Calculated properties

crystal & symmetry & method & computed band gap, with any spin-orbit shift, less the depth of the self-trapped hole's level [eV] \\
\hline
BaLa2O4 & Fd-3m & derived from HSE06, and from the study of self-trapping (r²SCAN, with the carrier's self-interaction removed), with any spin-orbit correction & 3.56 \\
Mg2Cd2OF6 & Fd-3m & derived from HSE06, and from the study of self-trapping (r²SCAN+rVV10, with the carrier's self-interaction removed), with any spin-orbit correction & 2.50 \\